Q: What does r²SCAN give for KY2NiC5 (space group Pmn21)?
A: The formation energy is -0.20 eV per atom.

Task: estimate the r2SCAN+rVV10 result for Pbam Ru5Si3(010) on F-43m ZnS(100).
Answer: shortest interfacial contact distance 2.23 Å

Q: What does r2SCAN+rVV10 with HSE06 band edges give for the P21/c TaON(100)/P2/c ScTaO4(010) heterointerface?
A: The barrier height for holes going from TaON to ScTaO4 is 1.72 eV and the barrier height for electrons going from ScTaO4 to TaON is -0.991 eV.

Task: estimate the r2SCAN+rVV10 result for YTaN2 (space group P63/mmc).
Answer: volume per atom 12.0 Å³ per atom

Task: estimate the r2SCAN+rVV10 result for P21/m HfSe3(001) on I-42m Cu2ZnGeS4(110).
Answer: work of separation W_sep 0.319 J m⁻², shortest interfacial contact distance 2.41 Å and interface dipole potential -0.444 eV

Q: What does HSE06 + SOC give for Ge/In0.1875Al0.8125As on GaAs(110) (remark: this method failed a lab check: barrier for electrons)?
A: The barrier height for electrons going from Ge to In0.1875Al0.8125As is 0.0894 eV.

Q: What does r2SCAN+rVV10 give for Fm-3m Al(110)/P63/mmc Mg3BN3(10-10)?
A: The shortest interfacial contact distance is 1.84 Å and the interface dipole potential is 1.44 eV.

Q: What does r2SCAN+rVV10 give for P21/c Ag2SiS3(10-1)/I41/amd HfSiO4(100)?
A: The work of separation W_sep is 0.465 J m⁻², the shortest interfacial contact distance is 1.70 Å and the interface dipole potential is 1.08 eV.

Task: estimate the r2SCAN+rVV10 result for Pna21 MgGeN2(010)/F-43m AlAs(110).
Answer: work of separation W_sep 1.46 J m⁻², shortest interfacial contact distance 1.83 Å and interface dipole potential -0.815 eV

Q: What does r2SCAN+rVV10 give for Fm-3m HfN(100)/Cmcm ZrSi2(010)?
A: The shortest interfacial contact distance is 2.78 Å and the ΔΦ (HfN relative to ZrSi2) is -3.25 eV.

Task: estimate the r²SCAN result for MgV3O4 (space group I4/mmm).
Answer: magnetization M 0.00 μB per atom

Q: What does r2SCAN+rVV10 with HSE06 band edges give for Ni(001) on SnO2(100)?
A: The Ec − EF at the interface is -0.285 eV.